Computed values

PBEsol predicts that tetragonal thorium chromium germanide ThCr₂Ge₂ (I4/mmm, tetragonal) (P = 7.5 GPa) has a density of electronic states g(E) within roughly 0.2 eV on either side of the Fermi level of 0.783 states/eV per atom and a maximum spin magnetic moment on a single atom of 2.076 μ_B.
v2-sregTM predicts that AgAlS2 (R-3m) has a directional harmonic mean hole mass ⟨1/m_h*⟩⁻¹ of 0.688 m_0.
HLE17 predicts that CaBiO3 (R-3) has a theoretical minimum direct band gap of 1.365 eV.
PET-OMat-S (machine-learned potential) gives ThSi2-type YSi2 (I41/amd) a wavenumber of the lowest-lying optical phonon at the Brillouin zone centre (negative if imaginary) of 96.02 cm⁻¹.
HSE06+D3(BJ) predicts that monoclinic C₂₈H₂₀N₂O₂S₂ (P2₁/c, monoclinic) has a theoretical band gap of 1.78 eV.
r2SCAN gives 21R-SiC (R3m) (at 4 GPa) a directional harmonic mean hole mass ⟨1/m_h*⟩⁻¹ of 0.610 m_0. When SiC (phase not stated) at ambient pressure is measured, the hole mass is 1 m_e (mean value).
BEEF-vdW predicts that Hf5Ru (P4/mmm) has a density of electronic states g(E) within roughly 0.2 eV on either side of the Fermi level of 1.017 states/eV per atom.
rev-vdW-DF2 gives Ca2PbCl6 (P-31m) (+0.75% biaxial strain in the (0001) plane) an E_strained − E_unstrained of 0.403 meV per atom and a direction-averaged in-plane stress σ_ip (positive for tension) of 0.360 GPa.
r2SCAN predicts that cubic intermetallic Ni₄CuIn (F4̄3m, cubic) (remark: without LO-TO splitting) has a highest Γ-point phonon frequency of 395 cm⁻¹.
r2SCAN predicts that Ba2Au4InSi3 (P-4m2) has a mean atomic volume of 22.4 Å3/atom.
PET-OMat-S (machine-learned potential) gives trigonal intermetallic Ba₆NiZn (P3̄1c, trigonal) a formation energy of -0.02 eV per atom.
PET-OMat-S (machine-learned potential) predicts that orthorhombic intermetallic Ti₆CrOsRu₄ (Immm, orthorhombic) has a mean atomic volume of 14.5 Å3/atom.
WC predicts that tetragonal RbIF (I4/mmm, tetragonal) (at the lattice parameters of CsIF) has a single-crystal elastic constant C44 of 2.02 GPa.
N12 gives orthorhombic chromium arsenide CrAs₂ (Pnn2, orthorhombic) (P = 5 GPa) a maximum spin magnetic moment on a single atom of 1.712 μ_B.
HSE06 gives tetragonal UPSe (P4/nmm, tetragonal) a theoretical band gap of 0.00 eV.
LDA predicts that tetragonal NdSBr (P4/nmm, tetragonal) has a net magnetic moment μ of 1.04 μB/atom.
r2SCAN predicts that Sr2YRuO6 (P4/mmm) has a mean atomic volume of 14.2 Å3/atom.
MGGAC predicts that rhombohedral AuCa₂O₂I (R3̄m, rhombohedral) has a m_e* of 0.57 m_0.
SCAN0 predicts that orthorhombic BiCu₂YO₂Se₂ (Cmm2, orthorhombic) has a theoretical band gap of 2.79 eV.
sX-LDA predicts that tetragonal Ir₂BaBAs (I4mm, tetragonal) (sheared by +1.8% between the [110] and [001] axes) has a theoretical band gap of 0.00 eV.
PBEsol+DMFT gives tetragonal zirconium cobalt nitride Zr₂CoN₂ (I4/mmm, tetragonal) a largest long-lived d-shell local moment in the paramagnetic state of 0.478 μ_B, a max. d-shell μ_inst of 1.440 μ_B and a quasiparticle mass enhancement of 2.009.
SCAN0 predicts that TlPbGeO3F (P-6m2) (at 5 GPa) has a theoretical minimum direct band gap of 4.783 eV.
r2SCAN gives orthorhombic barium silver zinc antimonide BaAg₂ZnSb (Imm2, orthorhombic) a formation energy of -0.39 eV per atom.
HSE06 predicts that Ta2VSiC4 (P3m1) has a mean atomic volume of 12.3 Å3/atom.
r2SCAN predicts that hexagonal magnesium manganese arsenide Mg₆MnAs₂ (P6̄2m, hexagonal) has a theoretical band gap of 0.00 eV.
PBEsol predicts that orthorhombic cadmium mercury sulfide CdHgS₂ (Pna2₁, orthorhombic) (+0.75% isotropic strain within the (001) plane) (remark: doubtful: the gap is so narrow that the bands may be inverted) has a m_e* of 0.04 m_0.
r2SCAN gives tetragonal intermetallic Mn₂Mo₃Pt₂Ni₃ (P4/mmm, tetragonal) ((110) plane strained biaxially by +2%, remaining dimensions unchanged) (remark: doubtful) a maximum spin magnetic moment on a single atom of 4.009 μ_B and a direction-averaged in-plane stress σ_ip (positive for tension) of 8.172 GPa.
PET-OMat-S (machine-learned potential) gives cubic intermetallic ZrIr₇ (Fm3̄m, cubic) (uniaxial strain ε = -2% along [110]) a mean atomic volume of 14.9 Å3/atom.
LDA gives tetragonal platinum copper phosphide Pt₅CuP (P4/mmm, tetragonal) a wavenumber of the lowest-lying optical phonon at the Brillouin zone centre (negative if imaginary) of 60.43 cm⁻¹.
r2SCAN predicts that monoclinic aluminum gallium tantalum oxide AlGaTa₂O₈ (Cm, monoclinic) has an average distance from the Ta site to its first coordination shell of 1.969 angstrom.
optB86b-vdW gives rhombohedral Cr₂Se₃ (R3̄, rhombohedral) ((0001) plane strained biaxially by -3%, remaining dimensions unchanged) a net magnetic moment μ of 1.17 μB/atom.
HSE06 predicts that Hg3SnPb2As3Sb3 (Cm) has a density of electronic states g(E) within roughly 0.4 eV on either side of the Fermi level of 0.107 states/eV per atom.